At the HSE level, Cd2P2Se6 (R-3) shows a high-frequency dielectric constant ε∞ of 6.73, an index of refraction of 2.59, an optical anisotropy Δn of 0.463, a below-gap reflectance of 0.197 and an αe of 38.9 Å³ per formula unit.

At the r2SCAN+U and HSE06 level, MoO5V (Cm) shows a high-frequency dielectric constant ε∞ of 5.23, an ionic dielectric constant of 21.3, an index of refraction of 2.29, an optical anisotropy Δn of 0.363, a below-gap reflectance of 0.153 and an αe of 11.9 Å³ per formula unit.